DFT (PBEsol) gives Mg and Si co-doped wurtzite AlN (8.33% and 8.33% of cation sites, respectively) (uniform switching path through layered-hexagonal, (0001) film, ε_biax = 0%, one quasirandom Al40Mg4Si4N48 cell) (remark: not checked against measurements) a switching barrier of 382.4 meV per formula unit, an energy of the reversed state relative to the start, with the dopants left in place of 2.0 meV per formula unit and a spontaneous polarization (half the charge switched along c) of 134.0 μC/cm². LAK with a full core hole on r²SCAN geometries predicts that an O atom (of a hydroxyl; neighbours Ga at 1.90 Å (which has 4 O), Zn at 2.11 Å (5 O), Zn at 2.14 Å (5 O); H at 1.000 Å; 1.0 Å from the defect) at interstitial H (charge +1; as a hydroxyl; nearest metals Ga at 2.3 Å, Zn at 2.4 Å, Ga at 2.5 Å, Ga at 2.5 Å and Zn at 2.6 Å) in amorphous ternary oxide containing gallium and zinc in a mole ratio of 2 to 1 (broadening = 1 eV, energy calibrated to expt. ZnO peak) (remark: such values missed their lab check; a learned potential made the glass) has an onset of the O K-edge absorption (where the cross-section reaches 0.25 Mb) of 533.95 eV, a centroid of the O K-edge absorption (over 528 to 548 eV) of 539.77 eV, a peak energy of the O K-edge absorption (1st of 2 peaks) of 537.0 eV and a peak energy of the O K-edge absorption (2nd of 2 peaks) of 540.0 eV.